According to r²SCAN, harmonic, cobalt triantimonide skutterudite (remark: without LO-TO splitting) has a top zone-centre optical mode of 268 cm-1. Experimentally, it has a highest zone-centre phonon of 275 cm⁻¹ (skutterudite, highest infrared-active F_u mode, far-infrared spectroscopy). At the LAK level, Be (P63/mmc) (remark: without LO-TO splitting) shows a top zone-centre optical mode of 723 cm-1. At the LAK level, Bi<sub>2</sub>MnTe<sub>4</sub> (manganese bismuth telluride) (R-3m, No. 166) (remark: without LO-TO splitting) shows a top zone-centre optical mode of 147 cm-1. At the HSEsol level, α-germanium (remark: without LO-TO splitting) shows a top zone-centre optical mode of 307 cm-1. In the lab, it shows a highest zone-centre phonon of 300.7 cm⁻¹ (diamond, single crystal, 298 K, Raman scattering).